Calculated properties

compound	space group	system	theory	calculated Eg [eV]
NiNbO4	I41md, tetragonal	(110) facet, t_film = 9.3 Å	r²SCAN	0.63